r²SCAN run on Si substituting for Co at the coincidence interface of B20 CoSi(001) with TiN(001), antisite areal density 1/0.77 nm⁻², 4:9 coincidence-site supercell, twisted by 0°, with -2.4% and -2.4% strain on TiN (remark: not checked against measurements; an idealized interface, with no sites tried inside the TiN; r2SCAN probably overstates its magnetism; the host has moments that may be an artifact; the interface was relaxed in a higher electronic state) finished: solute segregation energy to the energetically preferred site from a substitutional site in bulk CoSi (negative if bound) = -1.61 eV